Task: estimate the r2SCAN, against HSE06's band edges result for interstitial H in ZnBeTe2 in Pna21.
Answer: donor CTL below the CB minimum 1.93 eV, deepest defect transition level, from the nearer of the VBM and CBM 0.85 eV, acceptor energy level EA measured from the top of the valence band 0.85 eV and H⁺ interstitial formation energy at the valence band edge 1.37 eV